Calculated properties

NaLaHf2O6 (P4/mmm) | PBEsol | formation energy -3.33 eV per atom
Mo₄Se₄TeS₃ (Cm), [100] axis strained uniaxially by +3% | PBE+D3(BJ) | volume 19.9 Å³ per atom
FeCo3 (P4/mmm), -1% biaxial strain in the (100) plane | MEAM (force field) | volume 11.2 Å³ per atom
CsLiZnF4 (P4/mmm), at 2 GPa | r2SCAN | change in volume -4.685 %